Computed values

According to PBEsol on HSE06 geometries, a pair made of a substitutional fluorine impurity at the oxygen site and a substitutional lanthanum impurity at the hafnium site in orthorhombic HfO2 [Pca2_1, No. 29] (charge -1, spin 1/2, on the O site with 3 Hf at a mean 2.10 Å, about C1 symmetry, nucleus: O with 4 Hf at 2.12 to 2.22 Å, 2.12 Å from the atom with the most spin) (remark: this charge is never the stable one; the electron may be partly the host's own) has an isotropic part of the ¹⁷O hyperfine tensor of -6.10 MHz, an anisotropic part b of the ¹⁷O hyperfine interaction (A∥ = a_iso + 2b) of -6.60 MHz, an e²qQ/h for ¹⁷O of 0.84 MHz and a net spin within the atom's Voronoi cell of 0.088 electrons.